DFT results

Q: What does PBE+U give for trigonal Gd2O2Se [P-3m1, #164] (+1.5% strain applied along the [0001] axis)?
A: The maximum local spin moment is 6.843 Bohr magnetons.

Task: estimate the PBE result for trigonal AlTiO3 [P3m1, #156].
Answer: maximum local spin moment 1.004 Bohr magnetons

Task: estimate the r2SCAN result for a 2D form of FeCl3.
Answer: maximum local spin moment 3.986 Bohr magnetons

Task: estimate the r2SCAN result for orthorhombic Cs2Li3CrO4 [Ibam, #72].
Answer: maximum local spin moment 2.740 Bohr magnetons